Computed values

When the (010) PbCdOCl2 surface (P2_1/c) (t_film = 6.0 Å) is calculated with HSEsol, the computed minimum direct energy gap is 4.665 eV.
We ran hybrid DFT (HSE06) on the (11-20) BeHgS2 surface (R3m) (t_film = 9.3 Å) and found that its computed minimum direct energy gap is 2.414 eV.
We ran hybrid DFT (HSE06) on the (010) Rb2TiBr4I2 surface (C2/m) (t_film = 3.7 Å) and found that its computed minimum direct energy gap is 2.520 eV.
Experimentally, bulk In2Te3 (F-43m) has a smallest direct gap of 1.14 eV (298 K). We ran rVV10 on a sheet of In2Te3 (P1) (3-layer) (remark: doubtful: the gap is so narrow that the bands may be crossed or inverted) and found that its computed minimum direct energy gap is 0.176 eV.